DFT results

interstitial H near the interface of GeO2 on Ge(110) (2.4 Å into the Ge from interface 2, bonded to 2 Ge at charge +1, bonded to 1 Ge at charge -1) was studied in HSE06 (remark: one site in one model; a metastable level; this method missed its lab check), where its thermodynamic transition level ε(0/-1) relative to the Ge valence band maximum equals 0.11 eV, its depth of the (0/-1) transition level below the Ge conduction band edge equals 0.55 eV, its E$_t$ − E$_v$ (0/-1), a-GeO$_2$ equals 3.52 eV and its trap depth below the conduction band of amorphous GeO$_2$, 0/-1 transition equals 1.67 eV.